Calculated properties

At the r2SCAN+rVV10 level, the etch step (*Ge)SiH2(OH) + HF(g) + H2O(g) → *GeH + H2O(g) + SiH2F(OH)(g) (HF breaking the last Si-Ge back bond, with H2O as the proton's relay) on H-terminated Ge(111) (one H per surface Ge atom) (simulation cell of 1.25 nm²) (remark: this method missed its lab check on barriers) shows an Ea (from the adsorbed state) of 0.95 eV, a transition-state energy relative to the separated reactants of -0.01 eV and a reverse activation energy relative to the adsorbed products of 1.53 eV. According to HSE06-D3(BJ)//r2SCAN+rVV10, the reaction O-H* + SiH3Cl → O-SiH3* + HCl (first ligand exchange) on amorphous SiO2 with 4.1 × 10¹⁴ OH groups/cm² (in-plane supercell area of 1.45 nm²) (remark: r2SCAN+rVV10 missed its lab check on barriers; one patch of a glass that a learned potential made) has an activation energy Ea measured from the adsorbed state of 1.09 eV, a transition-state energy relative to the separated reactants of 0.45 eV, a reverse activation energy relative to the adsorbed products of 0.99 eV and an overall barrier height including desorption, max(Ej − Ei) over all states i and later states j of 1.09 eV.